an isolated neutral Co–Rh atom pair (collision treated classically, repulsive wall only, lowest state found, as a function of relative translational energy) was studied in scalar-relativistic LDA (remark: not checked against measurements), where its momentum-transport cross section for collisions at 100 eV equals 3.67 Å², its momentum-transport cross section for collisions at 300 eV equals 2.39 Å², its momentum-transport cross section for collisions at 1000 eV equals 1.37 Å² and its momentum-transport cross section for collisions at 3000 eV equals 0.747 Å². Within scalar-relativistic LDA, an isolated pair of neutral Ti and Cd atoms (lowest electronic state found, classical scattering by the repulsive part of the potential, by centre-of-mass energy) (remark: not checked against measurements) is found to have a momentum-transport cross section for collisions at 100 eV of 4.22 Å², a momentum-transport cross section for collisions at 300 eV of 2.56 Å², a momentum-transport cross section for collisions at 1000 eV of 1.39 Å² and a momentum-transport cross section for collisions at 3000 eV of 0.715 Å². Within scalar-relativistic LDA, an isolated neutral Li–Ar atom pair (collision treated classically, repulsive wall only, lowest state found, as a function of relative translational energy) (remark: not checked against measurements) is found to have a momentum-transport cross section for collisions at 100 eV of 1.66 Å², a momentum-transport cross section for collisions at 300 eV of 0.731 Å², a momentum-transport cross section for collisions at 1000 eV of 0.272 Å² and a momentum-transport cross section for collisions at 3000 eV of 0.0868 Å². Within scalar-relativistic MP2, an isolated pair of neutral Os and Pt atoms (lowest electronic state found, classical scattering by the repulsive part of the potential, by centre-of-mass energy) (remark: not checked against measurements; less sure, as one determinant describes the pair poorly; far from CCSD(T), as second order isn't enough) is found to have a momentum-transport cross section for collisions at 100 eV of 5.30 Å² and a momentum-transport cross section for collisions at 300 eV of 3.67 Å². an isolated neutral Na–Cs atom pair (collision treated classically, repulsive wall only, lowest state found, as a function of relative translational energy) was studied in scalar-relativistic CCSD(T) (remark: not checked against measurements), where its momentum-transport cross section for collisions at 100 eV equals 3.97 Å², its momentum-transport cross section for collisions at 300 eV equals 2.27 Å² and its momentum-transport cross section for collisions at 1000 eV equals 1.14 Å². an isolated neutral Mg–Sc atom pair (collision treated classically, repulsive wall only, lowest state found, as a function of relative translational energy) was studied in scalar-relativistic LDA (remark: not checked against measurements), where its momentum-transport cross section for collisions at 100 eV equals 3.12 Å², its momentum-transport cross section for collisions at 300 eV equals 1.61 Å², its momentum-transport cross section for collisions at 1000 eV equals 0.720 Å² and its momentum-transport cross section for collisions at 3000 eV equals 0.312 Å². an isolated neutral Li–Na atom pair (collision treated classically, repulsive wall only, lowest state found, as a function of relative translational energy) was studied in scalar-relativistic ωB97M-V (remark: not checked against measurements), where its momentum-transport cross section for collisions at 100 eV equals 1.23 Å², its momentum-transport cross section for collisions at 300 eV equals 0.535 Å², its momentum-transport cross section for collisions at 1000 eV equals 0.167 Å² and its momentum-transport cross section for collisions at 3000 eV equals 0.0506 Å². an isolated pair of neutral Li and Ne atoms (lowest electronic state found, classical scattering by the repulsive part of the potential, by centre-of-mass energy) was studied in scalar-relativistic ωB97M-V (remark: not checked against measurements), where its momentum-transport cross section for collisions at 100 eV equals 1.17 Å², its momentum-transport cross section for collisions at 300 eV equals 0.467 Å², its momentum-transport cross section for collisions at 1000 eV equals 0.150 Å² and its momentum-transport cross section for collisions at 3000 eV equals 0.0455 Å².